Computed values

| formula | symmetry | case | theory | calculated band gap [eV] | experimental value |
|---|---|---|---|---|---|
| SnGe4Se4Te | R3m | - | B3PW91 | 0.87 | - |
| Hf2RhNiCu2Al2 | P-4m2 | - | HSE06 | 0.00 | - |
| Nb2SnS6 | P-3m1 | - | HSE06 | 0.00 | - |
| ordered Sr1.5Ca1.5Ag2Zn | C2/m | - | HSE12 | 0.00 | - |
| 2H-Si0.5Ge0.5 | - | 1 GPa | HSE06 | 0.95 | Si0.5Ge0.5 (alloy, amorphous): optical gap 1.43 eV (film, hydrogenated a-Si,Ge:H, about 50 at.% Ge, magnetron sputtered, Tauc plot) |
| Ti2AgAl8 | P4/mmm | - | HSE06 | 0.00 | - |
| Cu2CdSiSeTe3 | Cm | -3% uniaxial deformation along [100], cell otherwise fixed | HSE06 | 1.34 | - |
| HfZrSiP | R3m | - | HISS | 0.00 | - |
| MgZrNi2 intermetallic | Fm-3m | - | HSE06 | 0.00 | - |
| Pt | Fm-3m | biaxially strained by +2.25% in the (111) plane, cell otherwise fixed | r2SCAN | 0.00 | unstrained Pt (Fm-3m): band gap 0 eV (a metal, no gap) |
| scandium copper oxide Sc3CuO6 | P-1 | - | HSE06 | 2.22 | - |
| lead selenide PbSe2 | I4/mcm | 1.5 GPa | LAK | 0.42 | - |